Computed values

Within SevenNet-l3i5 (machine-learned potential), the (11-20) surface of Al4P3As [R3m] (3.9 Å film) is found to have a surface energy γ of 0.7 J/m2.
the Ga3 Li1 Na2 S3 Se3 (10-10) surface [P31m, trigonal] (5.6 Å thick) was studied in HSE06@PBE (remark: doubtful: the cells may differ in a second way, such as a distortion that only some of them made, so their differences needn't come from the stated change), where its computed direct gap Eg,dir equals 3.197 eV.
the scandium indium aluminum oxide ScInAl2O6 [R3, rhombohedral] was studied in PW91, where its conduction-band effective mass equals 0.43 m_e.
S-site Br in ordered ZnS0.5Se0.5 [Pmn21, orthorhombic] (on 1 of 8 sublattice sites) was studied in GGA-PBEsol, where its substitution energy E_sub equals 1.9 eV.
Within GGA-PBE, an atomically thin sheet of ordered PtSe1.5Te0.5 (remark: doubtful) is found to have an electron affinity (EA) of 4.4 eV.
Within SevenNet-l3i5 (machine-learned potential), GaAl4Sb5 [Imm2] is found to have a mean atomic volume of 30 Å3/atom.
A neutral N vacancy defect (next to 3 In and 3 Sc) in ordered Sc0.5In0.5N [R-3m, rhombohedral] (32-atom simulation cell, with respect to the elemental phases) was studied in PET-MAD-S 1.6 (machine-learned potential), where its ΔEf equals 2.6 eV.
Within LDA, Rb2MgZnH6 [Fm-3m] is found to have a ΔE_mix vs. Pm-3m RbMgH3 and Pm-3m RbZnH3 of 9.800 meV atom⁻¹.
Al2 Ga1 O12 Tl3 Zn3 [Cm, monoclinic] was studied in MACE-MPA-0+D3(BJ) (machine-learned potential), where its bulk modulus equals 150 GPa.
the niobium sulfide Nb3S4 [P63/m, hexagonal] was studied in revPBE (remark: doubtful), where its average DOS within approximately ±0.4 eV of the Fermi level equals 0.385 states/eV per atom.
Within GGA-PBE, the Ge2 Pt3 Si1 Ti3 (100) surface [I-4m2, tetragonal] (8.4 Å thick) is found to have an ionization potential of 4.3 eV.
Within GGA-PBE, Ge1 Hf1 O8 Si1 Sn1 [Pmmm, orthorhombic] is found to have a conduction-band effective mass of 0.29 m_e.
A neutral Zr-on-Si antisite in reidite (ZrSiO4) [I41/a] (24-atom cell, from the pure elements) was studied in GGA-PBE (remark: doubtful), where its ΔEf equals -1.3 eV.
Within r²SCAN, a neutral vacancy in Ti [Fm-3m, cubic] (36-atom simulation cell, with respect to the elemental phases) is found to have a ΔEf of 2.3 eV. Experiment gives Ti (P63/mmc) a vacancy formation energy of 1.27 eV.
N4 O1 S1 Ti4 [Cm, monoclinic] was studied in SevenNet-0 (machine-learned potential), where its bulk modulus equals 42 GPa.
A neutral W vacancy defect in tungsten boride W2B [I4/mcm, tetragonal] (24-atom supercell) was studied in GGA-PBEsol, where its average DOS within approximately ±0.4 eV of the Fermi level equals 0.494 states/eV per atom.
the rock-salt LuS (110) surface (7.5 Å thick) was studied in PET-OMAD-S (machine-learned potential), where its surface energy γ equals 0.8 J/m2.
MnFeGe4 [I422] was studied in GGA-PBE, where its average DOS within approximately ±0.2 eV of the Fermi level equals 0.529 states/eV per atom, its spin polarisation of the electronic states near the Fermi level equals -23.96 % and its largest on-site spin moment equals 1.363 μB.
The (100) surface of Sc3CoC4 [Immm] (3.4 Å film) was studied in PW91 (remark: doubtful: it includes the strain energy of another functional's geometry), where its surface energy γ equals 2.1 J/m2.
Within GGA-PBE, the (100) surface plane of zirconium nickel germanide ZrNiGe2 [Pmn21, orthorhombic] (5.9 Å thick) is found to have a surface energy γ of 1.2 J/m2.
Within GGA-PBEsol, the Hg2 Mg3 S4 Se1 (11-20) surface [R3m, rhombohedral] (6.2 Å thick) is found to have an ionization potential of 5.7 eV.
The (11-20) surface of Cu2InScO4 [P-3m1] (6.5 Å film) was studied in HSE, where its ionization potential equals 5.1 eV.
Within GGA-PBEsol, the Cd5 S2 Se2 Te1 (100) surface [I-4m2, tetragonal] (4.3 Å thick) is found to have a ⟨dNN⟩ of 2.519 Å, a distance between the top and bottom atomic planes of the slab of 4.412 Å and a minimum atomic pair distance r_min of 2.439 Å.
Within GGA-PBEsol, the AuCu3-type YSn3 (111) surface (5.4 Å thick) is found to have a ⟨dNN⟩ of 3.248 Å, a distance between the top and bottom atomic planes of the slab of 2.737 Å and a minimum atomic pair distance r_min of 3.248 Å.
Within GGA-PBE, the ordered Mg0.5Cd0.5S (11-20) surface [R-3m, rhombohedral] (3.8 Å thick) is found to have an electron affinity (EA) of 4.1 eV.
The (010) surface of Cd3ZnSe2Te2 [Cm] (4.4 Å film) was studied in PW91, where its ionization potential equals 5.6 eV.
Within GGA-PBEsol, the beryllium yttrium arsenide Be3Y2As4 [P-6m2, hexagonal] is found to have a ρ_calc of 4.388 g/cm³, a ⟨dNN⟩ of 2.325 Å, an a-axis lattice constant of 7.553 Å, a c-axis length of 3.865 Å and an average distance between Y and its 6 nearest neighbours of 2.913 Å.
Within GGA-PBE, TiGeSi [C2/c] is found to have a formation energy per atom of -0.5 eV atom⁻¹.
Within GGA-PBEsol, the (001) surface plane of molybdenum oxide MoO2 [Fd-3m, cubic] (8.1 Å thick) (remark: doubtful: the gap is so narrow that the bands may be crossed or inverted) is found to have a computed bandgap of 0.1 eV.
The (100) surface of ZrO2 [Pca21] (5.2 Å film) was studied in LDA, where its ⟨dNN⟩ equals 1.997 Å, its distance between the top and bottom atomic planes of the slab equals 4.466 Å and its minimum atomic pair distance r_min equals 1.994 Å.
Within r²SCAN, CoAuSi2 [Pmn21] is found to have an average DOS within approximately ±0.4 eV of the Fermi level of 0.358 states/eV per atom.
A neutral S vacancy defect (site 3 of 3) in ordered MoS1.5Se0.5 [Pmn21, orthorhombic] (24-atom simulation cell, with respect to the elemental phases) was studied in PBE+D3(BJ), where its ΔEf equals 3.4 eV.